Calculated properties

Compound & Symmetry & Case & Method & Remark & Result & experiment \\
\hline
GaMgO$_4$Sc(11$\bar{2}$0) slab & R3m & 8.3 Å thick film & revTPSS & - & calculated lowest direct band-gap energy E$_{dir}$ 3.194 eV & - \\
Heusler TiCo2Sn & Fm-3m & - & DFT-PBEsol & - & total magnetic moment per atom 0.50 Bohr magnetons per atom & saturation moment per atom 0.482 μB (at 4.2 or 5 K) \\
Hf$_3$S$_4$Si$_4$Zr & I4mm & - & PW91 & doubtful: it includes the strain energy of another functional's geometry & formation energy -1.15 eV per atom & - \\
HfO$_4$Si(100) slab & P4/nbm & 7.5 Å thick film & HSE06@PBE & - & calculated bandgap 5.96 eV & bulk HfO4Si (amorphous): band gap 6.0 eV \\
AlGa$_2$P$_3$ & I$\bar{4}$m2 & - & DFT (r2SCAN) & - & one-third of the trace of the high-frequency dielectric tensor 8.649; isotropically averaged refractive index n(λ → ∞) 2.941 & - \\
HfN$_4$Si$_2$ & Pm & - & DFT-PBE & - & calculated bandgap 2.48 eV & - \\
C$_2$Hf$_6$N$_6$TiZr & Pm & - & DFT (r2SCAN) & - & average DOS within approximately ±0.4 eV of the Fermi level 0.283 states/eV per atom & - \\
ordered PdAs$_{0.5}$P$_{1.5}$ & P1 & - & DFT (LDA) & - & formation energy -0.44 eV per atom & - \\
SnSSe & C2/m & sheet, 2 layers & TPSS & - & ionization potential (IP) 6.22 eV & - \\
As$_3$Bi$_2$Br$_3$Sb$_2$ & Cm & freestanding sheet, 2L & DFT (LDA) & - & calculated bandgap 0.00 eV & - \\
ReO3-type aluminium trifluoride & - & point defect Ti$_{Al}$, substituted fraction x = 1/8 & DFT-PBEsol & - & total magnetic moment per cell 1 μB; maximum local spin moment 0.916 μB & - \\
CuPt-ordered Ga$_{0.5}$Al$_{0.5}$As(11$\bar{2}$0) slab & - & 4.1 Å thick film & HSE06@PBE & - & ionization potential (IP) 5.84 eV & - \\
ZrSSe & P3m1 & sheet, 2 layers & SCAN & doubtful & ionization potential (IP) 6.03 eV & - \\
FeNi(11$\bar{2}$0) slab & P$\bar{6}$m2 & 8.6 Å thick film & DFT (LDA) & - & total magnetic moment per atom 1.65 Bohr magnetons per atom & - \\
AgTaO3 & R-3c & neutral Ag-on-Ta antisite, 40-atom cell, from the pure elements & PET-OMat-S (machine-learned potential) & - & formation energy 11.98 eV & - \\
CaLiMg$_2$ & P4/mmm & neutral point defect Li$_{Mg}$, 32-atom host supercell & DFT-PBE & - & average nearest-neighbor outward relaxation at the defect site 0.004 Å; max. displacement of host atoms 0.039 Å & - \\